Computed values

C<sub>13</sub>H<sub>11</sub>NNiO<sub>6</sub> in P-1, No. 2 / r2SCAN+rVV10 / formation energy per atom -0.4 eV per atom
Fe<sub>5</sub>Co<sub>2</sub> in R-3m, No. 166 / r2SCAN / formation energy per atom -0.1 eV per atom
Hf<sub>3</sub>PSe<sub>3</sub> in I4<sub>1</sub>32, No. 214 / r2SCAN / formation energy per atom -1.5 eV per atom
Ba<sub>3</sub>UVS<sub>6</sub> in R-3c, No. 167 / r2SCAN+rVV10 / formation energy per atom -2.2 eV per atom
Zr<sub>4</sub>Zn<sub>3</sub> in P6/mmm, No. 191 / r2SCAN / formation energy per atom -0.3 eV per atom
La<sub>3</sub>Zn<sub>4</sub>Al<sub>4</sub> in Immm, No. 71 / r2SCAN / formation energy per atom -0.5 eV per atom
HgPu(PO<sub>4</sub>)<sub>2</sub> in C2/m, No. 12 / r2SCAN / formation energy per atom -2.4 eV per atom
Tl<sub>5</sub>Cd<sub>3</sub>Cl<sub>12</sub> in P-62m, No. 189 / r2SCAN+rVV10 / formation energy per atom -1.3 eV per atom
NbNi<sub>4</sub>Cu in F-43m, No. 216 / r2SCAN / formation energy per atom -0.2 eV per atom
Mn<sub>2</sub>CrSi in Fm-3m, No. 225 / r2SCAN / formation energy per atom -0.1 eV per atom
Ca<sub>3</sub>AcTi<sub>4</sub>O<sub>12</sub> in Pm, No. 6 / r2SCAN+U / formation energy per atom -3.5 eV per atom
Rb<sub>2</sub>CePmS<sub>4</sub> in P2/m, No. 10 / r2SCAN+rVV10 / formation energy per atom -2.1 eV per atom
Rb2PaUS6 in Fm-3m / r2SCAN+rVV10 / formation energy per atom -1.7 eV per atom
K<sub>2</sub>Bi<sub>2</sub>O<sub>5</sub> in P1, No. 1 / r2SCAN / formation energy per atom -1.3 eV per atom
BiGaV2S6 in P21/m / r2SCAN+rVV10 / formation energy per atom -0.9 eV per atom
BaZnIn in P-6m2 / r2SCAN / formation energy per atom -0.4 eV per atom
Cu<sub>2</sub>PdF<sub>8</sub> in P2<sub>1</sub>/c, No. 14 / r2SCAN / formation energy per atom -1.6 eV per atom
CaRh<sub>3</sub>Zn<sub>2</sub> in P6/mmm, No. 191 / r2SCAN / formation energy per atom -0.4 eV per atom
Nb<sub>4</sub>As<sub>3</sub> in Cmcm, No. 63 / r2SCAN / formation energy per atom -0.7 eV per atom
Na<sub>2</sub>CrH<sub>5</sub> in Pnma, No. 62 / r2SCAN / formation energy per atom -0.2 eV per atom
Rb4PrHo3Se8 in R-3m / r2SCAN+rVV10 / formation energy per atom -2.0 eV per atom
Fe<sub>5</sub>Rh<sub>2</sub>Pt in I4/mmm, No. 139 / r2SCAN / formation energy per atom -0.2 eV per atom
RbNaNpCl<sub>5</sub> in C2/c, No. 15 / r2SCAN+rVV10 / formation energy per atom -2.3 eV per atom
AmMoO<sub>4</sub>Br in P-1, No. 2 / r2SCAN / formation energy per atom -2.4 eV per atom
LaMgAuZn in F-43m, No. 216 / r2SCAN / formation energy per atom -0.5 eV per atom
Pd<sub>2</sub>GeSb in Pmc2<sub>1</sub>, No. 26 / r2SCAN / formation energy per atom -0.4 eV per atom
Ti<sub>5</sub>B<sub>2</sub>P in I4/mcm, No. 140 / r2SCAN / formation energy per atom -0.9 eV per atom
La3IrTe2 in Fddd / r2SCAN+rVV10 / formation energy per atom -1.5 eV per atom
rhombohedral CsBe₂UF₈ in #155 / r2SCAN+U / formation energy per atom -3.6 eV per atom
Ag<sub>3</sub>RuO<sub>3</sub>F<sub>3</sub> in R3, No. 146 / r2SCAN / formation energy per atom -1.0 eV per atom
Ti9In2Ga in P4/mmm / r2SCAN / formation energy per atom -0.2 eV per atom
BaCeAg<sub>2</sub>Br<sub>8</sub> in P-1, No. 2 / r2SCAN+rVV10 / formation energy per atom -1.5 eV per atom